First-principles data

At the r2SCAN level, ZrGe2S2O4 (P1) (remark: doubtful) shows an avg. NN distance at the Zr site (2 neighbors) of 1.937 angstrom.